N$_{4}$SnTiZn$_{2}$ in No. 31
functional: r2SCAN+rVV10
modulus of rigidity (G): 65 GPa
Young's modulus: 173 GPa

platinum(IV) sulfide in No. 166
functional: HSE06+D3
formation energy from the elements: -0.4 eV/atom
measured: PtS2 (P-3m1): formation enthalpy = -108.8 kJ/mol

Cu2NiO3 in Pmmn
functional: r2SCAN+U
site magnetic moment (max.): 1.66 μ_B
J$_{s}$: 0.00 T
E(lowest non-FM order) − E(FM): -81 meV per magnetic atom

BiCl$_{6}$Y in No. 146
functional: DFT (PBEsol)
calculated minimum direct energy gap: 4.30 eV

CuNi$_{3}$O$_{4}$ in No. 140
functional: r2SCAN+U
bulk modulus: 203 GPa

O$_{18}$ReSr$_{6}$V$_{5}$ in No. 123
functional: r2SCAN meta-GGA
volume: 12 Å³/atom

Cl$_{4}$Cu$_{2}$In$_{5}$O$_{4}$ in No. 59
functional: r2SCAN meta-GGA
volume: 20 Å³/atom

B$_{4}$C$_{2}$LuNi$_{4}$Sc(110) slab in No. 123, NSP calculation
functional: r2SCAN meta-GGA
surface energy γ: 2.0 J m-2

MgBeO2 in I-42d
functional: r2SCAN meta-GGA
calculated energy band gap: 5.5 eV

C$_{3}$Nb$_{2}$Zr in No. 71
functional: r2SCAN meta-GGA
modulus of rigidity (G): 202 GPa
Young's modulus: 489 GPa

Rb10Pt9S14 in R3m
functional: r2SCAN meta-GGA
mass per unit volume: 5.45 g/cm3
decomposition energy (negative if stable): 80 meV/atom
cohesion energy: 3.92 eV/atom

CsSr2As in R-3m
functional: optB86b-vdW
volume: 54 Å³/atom

F$_{2}$Sr$_{2}$Te$_{5}$ in No. 63
functional: r2SCAN meta-GGA
reflectivity difference ΔR between polarisations at λ = 633 nm: 81 points

AgBaP$_{3}$ in No. 19
functional: r2SCAN meta-GGA
volume: 23 Å³/atom

In3SeS3 in R-3m
functional: r2SCAN+rVV10
bandwidth of hyperbolic dispersion: 0.00 eV
C*: 2
CIELAB L*: 61
a* value: -1
CIE b*: 1
integrated solar absorptance A$_{sol}$ of an optically flat surface: 70 %

HKMnTe in No. 63
functional: r2SCAN+rVV10
net magnetization: 0.0 μB/atom

Ba$_{2}$O$_{6}$Pb$_{2}$Zr in No. 148
functional: r2SCAN meta-GGA
calculated Kane parameter E$_{p}$ for the transition across the lowest direct bandgap: 0.18 eV

gallium(III) nitride in No. 185
functional: r2SCAN meta-GGA
modulus of rigidity (G): 51 GPa
Young's modulus: 123 GPa
measured: GaN (P63mc): shear modulus = 118 GPa, Young's modulus = 308 GPa (single crystal)

Be$_{14}$CoLiPd$_{2}$(10$\bar{1}$1) slab in No. 156, NSP calculation
functional: r2SCAN meta-GGA
surface energy γ: 2.1 J m-2

Be$_{3}$Re in No. 221
functional: DFT (PBEsol)
net magnetization: 0.0 μB/atom

Ba$_{4}$Ge$_{2}$N$_{6}$Sr in No. 9
functional: r2SCAN meta-GGA
volume: 20 Å³/atom

Hf3ZrBe2Ge2Te2 in P-6m2, element: Ge
functional: r2SCAN+rVV10, harmonic
lowest Γ-point optical phonon frequency (r2SCAN, negative if imaginary): 74 cm-1
maximum Γ-point phonon frequency ω$_{max}$ (r²SCAN, no non-analytic term correction): 621 cm-1
lowest r2SCAN vibrational frequency among modes that double the unit cell (negative for an imaginary mode): 37 cm-1
largest imaginary phonon frequency (r2SCAN, given as negative, 0 if none): 0 cm-1
highest phonon frequency calculated with r2SCAN: 656 cm-1
mean vibrational frequency from the r²SCAN functional: 230 cm-1

trifluorophosphine in No. 62
functional: HSEsol
calculated energy band gap: 7.3 eV

Au$_{5}$Tb$_{3}$Zn$_{6}$ in No. 71
functional: r2SCAN meta-GGA
formation energy from the elements: -0.6 eV/atom

As$_{2}$S$_{2}$Se in No. 4
functional: r2SCAN+rVV10
mass per unit volume: 3.83 g/cm3
decomposition energy (negative if stable): 14 meV/atom
cohesion energy: 3.15 eV/atom

Cu2GeSb in P-6m2
functional: r2SCAN meta-GGA
modulus of rigidity (G): 29 GPa
Young's modulus: 80 GPa

KO$_{6}$SbTi$_{2}$ in No. 28
functional: HSE06 hybrid DFT
calculated minimum direct energy gap: 4.27 eV

H$_{7}$Mg$_{6}$Pt$_{5}$(11$\bar{2}$) slab in No. 12
functional: r2SCAN meta-GGA
surface energy γ: 0.8 J m-2

CaCoIr3Sn2Sb10 in P1
functional: r2SCAN meta-GGA
modulus of rigidity (G): 60 GPa
Young's modulus: 150 GPa

HKTe in No. 61
functional: a calculation of effective masses (r2SCAN on HSE06+D3's structure, without spin-orbit coupling)
conduction-band density of states effective mass: 1.27 m0
density of states effective mass of holes m$_{dh}$: 1.49 m0
average hole effective mass: 1.43 m0
closest approach in energy of the next band to the lowest conduction band in the vicinity of the CBM: 0.00 eV
minimum directional electron effective mass: 0.58 m0
maximum directional electron effective mass: 2.37 m0

AlO$_{6}$Pb$_{2}$Ta in No. 225
functional: HSE06 hybrid DFT
calculated minimum direct energy gap: 3.76 eV

AgAlZn$_{2}$ in No. 25
functional: r2SCAN meta-GGA
mass per unit volume: 7.20 g/cm3
decomposition energy (negative if stable): 49 meV/atom
cohesion energy: 2.34 eV/atom
total density of states (TDOS) at E$_{F}$: 0.23 per eV per atom